| Formula | Space group | Functional | Result |
|---|---|---|---|
| Ti6InGa | No. 187 | DFT (r2SCAN) | EFG tensor eigenvalue Vzz for In 2.28 ×10²¹ V/m²; EFG asymmetry parameter η at the In site 0.00; In NQCC (absolute value) 42.6 MHz; highest-frequency In NQR line 7.10 MHz; EFG tensor eigenvalue Vzz for Ga 0.48 ×10²¹ V/m²; EFG asymmetry parameter η at the Ga site 0.00 |
| C4H14Br4N2Pd | No. 14 | r2SCAN + SOC | hole-band spin splitting 0.00 meV; valence-band linear Rashba/Dresselhaus spin-splitting coefficient 0.00 eV Å; spin-orbit-induced spin splitting in the conduction band 0.00 meV; conduction-band spin-splitting coefficient α 0.00 eV Å |
| AgGeF6 | No. 12 | r2SCAN+rVV10 shifted to the HSE06 gap | calculated optical absorption onset relative to Eg 0.72 eV; direct-transition absorption onset at α = 10 × 10⁴ cm⁻¹ 3.33 eV; direct absorption coefficient at 589 nm 0.00 per μm; theoretical maximum power conversion efficiency of a 0.5 μm thick solar cell from direct absorption 4.8 % |
| CaMg9Ni3 | No. 12 | DFT (r2SCAN) | real part of the dielectric function at 633 nm -11; imaginary relative permittivity (2nk) at 633 nm 21 |